| compound | space group | case | functional | surface energy [J/m2] |
|---|---|---|---|---|
| InTi8 | I4/mmm | (100)-oriented surface, 13.3 Å film | MACE-MPA-0 (machine-learned potential) | 1.97 |